We ran OFR2 on NiCoRuW (Pmmm) (+3% (001) biaxial strain) and found that its calculated Eg is 0.00 eV.
When PdPtNi2V2 (Pmm2) is calculated with r2SCAN, the density of states within about 0.2 eV of the Fermi energy is 0.803 states/eV per atom.
We ran PBEsol on AlIn2Y2N5 (R-3m) (remark: without LO-TO splitting) and found that its highest Γ-point phonon frequency is 622 cm⁻¹.
When ordered Zr0.75Hf0.25Al2 (P3m1) is calculated with HSE06, the calculated Eg is 0.00 eV.